{"formula": "Y17Bi6GaO36(0 0 1) slab", "sg": "P1, No. 1", "xc": "DFT-r2SCAN", "remark": "may be polar", "E_surf [J m-2]": 1.05}
{"formula": "CoZnSb2(10-10) slab", "sg": "P-3m1, No. 164", "case": "without spin polarization", "xc": "DFT-r2SCAN", "E_surf [J m-2]": 0.78}